Q: What does PBEsol, harmonic give for BaRh2Ge2 [I4/mmm]?
A: The PBEsol frequency of the lowest zone-center optical mode (imaginary given as negative) is 96 cm-1, the highest zone-centre vibrational frequency in PBEsol neglecting LO–TO splitting is 267 cm-1, the lowest cell-doubling zone-boundary phonon frequency from PBEsol (imaginary frequencies given as negative) is 56 cm-1, the PBEsol frequency of the most unstable phonon mode (negative, or 0 if no mode is unstable) is 0 cm-1, the upper edge of the PBEsol phonon spectrum is 267 cm-1 and the mean vibrational frequency calculated with the PBEsol functional is 159 cm-1.